Task: estimate the DFT (PBEsol) result for Cs2K2NiO4 (space group Cm).
Answer: density of states within about 0.4 eV of the Fermi level 0.629 states/eV per atom, spin polarisation near the Fermi level -82.91 %, largest spin moment on one atom 0.846 μB and energy of mixing from Cs4NiO4 and K4NiO4 in the C2/m structure 20.61 meV/atom

Q: What does PET-MAD-S 1.6 (machine-learned potential) give for neutral antisite Ti on the Hf sublattice in tetragonal ordered Hf0.5Ti0.5Rh3 (space group P4/mmm, No. 123) (vs. pure elements, 32 atoms/cell)?
A: The formation energy is 0.4 eV.

Q: What does DFT (PBEsol) give for neutral antisite Al on the In sublattice (next to 2 N and 2 P) in monoclinic In2Al2N3P (space group Pm, No. 6) (biaxially strained by -2.4% in the (001) plane (ordered-cell indices), supercell of 32 atoms)?
A: The calculated gap between filled and empty levels is 0.000 eV.

Q: What does r2SCAN meta-GGA give for a neutral Co-on-Ir antisite (next to 2 Co and 10 Ir) in Ir8Co (space group I4/mmm) (27-atom cell)?
A: The mean outward shift of the defect site's first shell of neighbours is -0.017 Å and the largest shift of a host atom is 0.025 Å.

Task: estimate the rev-vdW-DF2 result for a (010)-oriented orthorhombic Ir2Ni surface (space group Immm, No. 71) (12.9 Å thick layer).
Answer: work function 5.7 eV

Q: What does rev-vdW-DF2 give for a (11-20)-oriented trigonal LaZrNi2Ge2 surface (space group P-3m1, No. 164) (8.3 Å thick layer)?
A: The work function is 4.1 eV.

Q: What does r2SCAN meta-GGA give for RbMnP (space group P4/nmm) (remark: doubtful)?
A: The density of states within about 0.2 eV of the Fermi level is 0.666 states/eV per atom and the spin polarisation near the Fermi level is -17.15 %.

Q: What does DFT (PBEsol) give for triclinic CsVSSe2 (space group P-1, No. 2)?
A: The magnetic moment is 0.1 μB/atom.

Q: What does HSE06 hybrid DFT give for the (100) surface of HfZr2N (space group Cmc21) (4.8 Å film)?
A: The work function is 3.2 eV.

Q: What does HSE06 hybrid DFT give for a Sb atom occupying a Bi lattice site (site 1 of 2) in orthorhombic Bi3AsS6 (space group Cmc2_1, No. 36) (doped with 16.7% antimony) (remark: doubtful: the cells may differ in a second way, such as a distortion that only some of them made, so their differences needn't come from the stated change)?
A: The calculated widest gap near the Fermi level is 1.987 eV and the calculated gap between filled and empty levels is 1.987 eV.

Q: What does HSE06+D3 give for a 2D slab of monoclinic MgSb2F8 (space group C2/m, No. 12) (2-layer stack)?
A: The ionization potential is 7.6 eV.

Task: estimate the PET-OMAD-S+D3(BJ) (machine-learned potential) result for triclinic Cu4Hg2Ge2Te7S (space group P1, No. 1).
Answer: shear modulus (Hill average) 19.14 GPa, Young's modulus (Hill average) 51.80 GPa, highest zone-centre vibration of the computed cell 335.8 cm⁻¹, energy of mixing from Cu2HgGeS4 and Cu2HgGeTe4 in the Pmn21 structure 6.762 meV/atom, Poisson's ratio (Hill average) 0.353 and longitudinal speed of sound in a polycrystal 3.492 km/s

Task: estimate the MACE-MPA-0 (machine-learned potential) result for rhombohedral Ca3Cu7Zn2 (space group R-3m, No. 166).
Answer: elastic constant C44 26.26 GPa, Poisson's ratio (Hill average) 0.323, longitudinal speed of sound in a polycrystal 4.168 km/s, transverse speed of sound in a polycrystal 2.131 km/s and elastic Debye temperature 276.5 K

Task: estimate the PET-OMat-S (machine-learned potential) result for PtNiAl3 (space group P3m1).
Answer: shear modulus (Hill average) 76.20 GPa, Young's modulus (Hill average) 193.4 GPa, elastic constant C11 228.3 GPa, elastic constant C12 97.01 GPa, elastic constant C13 80.74 GPa and elastic constant C33 287.9 GPa

Task: estimate the rMS-RPBEl result for neutral antisite vanadium on the Sr sublattice in monoclinic SrAgVO4 (space group P2_1/m, No. 11) (vs. pure elements, 28 atoms/cell) (remark: doubtful: it includes the strain energy of another functional's geometry).
Answer: formation energy 3.1 eV

Task: estimate the DFT (PBEsol) result for neutral antisite Cu on the Al sublattice (next to 2 Al, 4 Cu and 6 Ta) in monoclinic Ta3WCu4Al4 (space group Cm, No. 8) (vs. pure elements, 36 atoms/cell).
Answer: formation energy 1.0 eV

Q: What does SCAN+rVV10 give for a (110)-oriented orthorhombic CrMoAs2 surface (space group Pmc2_1, No. 26) (14.5 Å thick layer) (remark: doubtful)?
A: The work function is 5.0 eV.

Q: What does GAM give for a (110)-oriented tetragonal Co2PdAl3 surface (space group P4/mmm, No. 123) (4.0 Å thick layer)?
A: The density of states within about 0.2 eV of the Fermi level is 0.870 states/eV per atom, the spin polarisation near the Fermi level is -50.16 % and the largest spin moment on one atom is 1.232 μB.

Task: estimate the ωB97X result for monoclinic CdHg2S3 (space group Cc, No. 9).
Answer: calculated widest gap near the Fermi level 5.503 eV and calculated gap between filled and empty levels 5.503 eV

Q: What does r2SCAN meta-GGA give for a neutral F vacancy defect in trigonal Mn2SnF6 (space group P-31m, No. 162) (calculated in a cell of 27 atoms) (remark: doubtful)?
A: The calculated widest gap near the Fermi level is 1.230 eV.

Task: estimate the DFT (PBEsol) result for RhCo2 (space group P4/nmm).
Answer: formation energy 0.1 eV/atom

Task: estimate the r2SCAN meta-GGA result for a Sb atom occupying a P lattice site in orthorhombic Ga4NPAs2 (space group Pmm2, No. 25) (site fraction 1/4).
Answer: lattice constant a 3.802 Å, lattice constant b 7.658 Å, lattice constant c 5.299 Å, mean distance from the doped site to its 4 nearest neighbours 2.598 Å and change in volume per atom 2.344 %

Task: estimate the DFT (PBEsol) result for a (100)-oriented tetragonal CoPt3 surface (space group I4/mmm, No. 139) (3.8 Å thick layer).
Answer: work function 5.6 eV

Q: What does DFT (PBEsol) give for S substituting for Br in KHBr2 (space group I4/mcm) (1 in 16)?
A: The substitution energy is 2.4 eV.

Q: What does DFT (PBEsol) give for a (110)-oriented cubic MgRh2In surface (space group Fm-3m, No. 225) (6.6 Å thick layer)?
A: The calculated band gap is 0.0 eV.

Q: What does DFT (PBEsol) give for a (100)-oriented tetragonal SrZnBiSb surface (space group I4/mmm, No. 139) (4.5 Å thick layer)?
A: The electron affinity is 3.9 eV.

Q: What does r2SCAN meta-GGA give for a Mn atom occupying an Ir lattice site in orthorhombic Ti3IrO (space group Cmcm, No. 63) (site fraction 1/6)?
A: The lattice constant a is 2.997 Å, the lattice constant b is 10.80 Å, the lattice constant c is 8.222 Å, the mean distance from the doped site to its 8 nearest neighbours is 2.570 Å and the change in volume per atom is -0.862 %.

Task: estimate the r²SCAN+D4 result for a neutral Ca interstitial in SrCaO2 (space group P4/mmm) (32-atom cell).
Answer: calculated widest gap near the Fermi level 3.424 eV and calculated gap between filled and empty levels 0.000 eV

Task: estimate the r2SCAN meta-GGA result for Ti substituting for Bi in Bi2S3O12 (space group C2/c) (1 in 4) (remark: doubtful: the result may have an error that comes from the set-up or the analysis).
Answer: mean distance from the doped site to its 9 nearest neighbours 2.372 Å

Task: estimate the LDA (VWN) result for a slab model of the (10-10) surface of Ti2Sn (thickness: approx. 8 Å).
Answer: density of states within about 0.2 eV of the Fermi level 1.239 states/eV per atom

Q: What does r²SCAN+SOC give for a (100)-oriented tetragonal ZrIn2Ga surface (space group I4/mmm, No. 139) (8.2 Å thick layer) (remark: doubtful: it includes the strain energy of another functional's geometry)?
A: The surface energy is 1.4 J/m2.

Q: What does DFT (PBEsol) give for a Pd atom occupying a Ti lattice site in A15 Ti3Au (site fraction 1/24)?
A: The substitution energy is -0.4 eV.